Computed values

Formula, Space group, Case, Functional, Remark, Result
LaNbPO, P4/nmm, -, DFT (PBEsol), -, softest optical mode frequency at q = 0 (negative if unstable) 68.22 1/cm
CsRbCd2Sb2, P4mm, "indium-for-cadmium substitution, on 1 of 8 sublattice sites", DFT (r2SCAN), -, length of lattice vector a 5.024 Å; unit-cell edge length c 8.713 Å; average nearest-neighbor distance at the 4-coordinate dopant site 2.986 Å; relative change in mean atomic volume 1.288 %
In4GaAl3N8, P3m1, -, DFT (r2SCAN), -, computed width of the largest electronic gap close to E_F 0.914 eV; computed ε(lowest unoccupied) − ε(highest occupied) 0.914 eV
Mg6S5Se(010), C2/m, 5.5 Å thick film, DFT (r2SCAN), -, IP 4.81 eV
MnRhTe(110), F-43m, 4.3 Å thick film, DFT (r2SCAN), -, work function Φ 4.31 eV
Nb6InS8, P3, "neutral native sulfur interstitial, vs. pure elements, 30 atoms/cell", hybrid DFT (HSE06), doubtful: it includes the strain energy of another functional's geometry, E_form 0.66 eV
BiTe, P-3m1, "Y substituting for Bi (site 3 of 3), 1 in 18", rev-vdW-DF2, doubtful, ΔE_sub -0.48 eV
Mg16C16GeN31, R3m, -, HISS, -, computed width of the largest electronic gap close to E_F 2.684 eV; computed ε(lowest unoccupied) − ε(highest occupied) 0.000 eV; largest atomic spin magnetic moment 0.101 μB
HfGeO4 (hafnium germanate), P4/nbm, "(100)-oriented surface, 5.1 Å thick film", DFT (PBEsol), -, electron affinity (EA) 3.98 eV
TiNi2Si3, I4/mmm, "zinc-for-nickel substitution (5-fold site), on 1 of 16 sublattice sites", DFT (r2SCAN), -, DOS within ~0.4 eV of E_F 0.430 states/eV per atom
Zr3AlN2, P63/mmc, "Hf substituting for Zr (6-fold site), 1 in 24", optB88-vdW, -, DOS within ~0.4 eV of E_F 0.451 states/eV per atom
Zr2VN2(001), C2/m, 11.0 Å thick film, DFT (r2SCAN), "doubtful: differences from other cells or methods may come from unequal k-meshes, smearings or other settings", largest atomic spin magnetic moment 1.730 μB
Rb2SiH5F(100), I4mm, 11.4 Å thick film, hybrid DFT (HSE06), -, electron affinity (EA) 1.33 eV
Ta2CrRu3, R-3m, -, DFT (r2SCAN), -, ΔH_f -0.10 eV/atom
Ti2TaNbC3, R3m, "neutral native niobium interstitial, 28-site supercell", r2SCAN+SOC, "doubtful: the cell, or its vacuum, may be too small for this result", DOS within ~0.4 eV of E_F 0.377 states/eV per atom
In2GaAsSb2, I-4m2, -, hybrid DFT (HSE06), -, computed minimum direct energy gap 0.197 eV
La2NiPtO6, C2/m, "copper-for-nickel substitution, on 1 of 4 sublattice sites", SOGGA, not the ground state, net μ_spin per cell 6.999 μB; largest atomic spin magnetic moment 1.445 μB
AuAg6Zn2, -, "(110) thin film, ~11 Å thick, indexed on the ordered crystal's axes", DFT (PBEsol), -, work function Φ 4.27 eV
Sc3AsTe, P21/m, -, PET-OMat-S (machine-learned potential), -, ΔH_f -1.02 eV/atom
FePtCu2, I-4m2, -, DFT (PBEsol), -, bulk elastic modulus 199 GPa
ScFe12, Immm, "neutral vacant iron site (site 2 of 3), 26-site supercell", DFT (r2SCAN), -, mean outward NN displacement Δr around the defect 0.026 Å; largest displacement magnitude among host-lattice atoms 0.408 Å
La2MoO5, I4/m, "Fe substituting for Mo, 1 in 4", DFT (r2SCAN), -, ΔE_sub 1.77 eV
ScZrRuIr, F-43m, "tungsten-for-scandium substitution, on 1 of 8 sublattice sites", hybrid DFT (HSE06), -, ΔE_sub 3.99 eV
Co2RhNiAgAl5, Amm2, -, MACE-MPA-0 (machine-learned potential), -, ΔH_f -0.56 eV/atom